Simulation summary

SiSn5 [P3m1] by r2SCAN meta-GGA → density 5.285 g/cm³, mean distance to the nearest neighbour 2.719 Å, lattice constant a 4.512 Å, lattice constant c 11.08 Å, mean distance from the Sn site to its 4 nearest neighbours 2.783 Å
CoNa2O6Si2 [Fdd2] by r2SCAN meta-GGA → net moment 0.27 μB/atom
In2Al2S3Se [Pm], -0.75% biaxial strain in the (010) plane by HSE06@PBE → calculated smallest direct gap 2.506 eV
Pt3Cd3Pb2 [Pmm2] by DFT (PBEsol) (remark: doubtful) → density of states within about 0.2 eV of the Fermi level 0.359 states/eV per atom
Si5Sn [P21/m], +2% biaxial strain in the (001) plane, other dimensions held by HSE03 → calculated smallest direct gap 0.786 eV
Co3FeGa2Mo2 [Pn-3m] by DFT (PBE) → largest spin moment on one atom 1.370 μB
stannic oxide [P3221] by r2SCAN meta-GGA → energy relative to the C2221 structure -63.81 meV/atom
ZnSiH6 [Imma] by PET-OMat-S (machine-learned potential) (remark: without LO-TO splitting) → top optical phonon 1899 cm-1
cubic cadmium sulphide [F-43m] by PW91 → shear modulus (Hill average) 17.05 GPa, Young's modulus (Hill average) 46.40 GPa, elastic constant C11 68.50 GPa, elastic constant C12 49.15 GPa, elastic constant C44 24.91 GPa; vs experiment: CdS (hexagonal, P63mc): shear modulus = 15 GPa (polycrystal, 293 K), Young's modulus = 42 GPa (polycrystal, 293 K)
rock-salt ScN [Fm-3m], +2.4% biaxial strain in the (001) plane, other dimensions held by DFT-LDA → density of states within about 0.2 eV of the Fermi level 0.027 states/eV per atom
Mg7PbSe6Te2 [Amm2] by PBE+D3(BJ) → calculated smallest direct gap 2.041 eV
AlFeLa2O6 [P4/mmm], at 12 GPa by revTPSS → density of states within about 0.2 eV of the Fermi level 0.235 states/eV per atom, spin polarisation near the Fermi level -60.10 %, largest spin moment on one atom 1.941 μB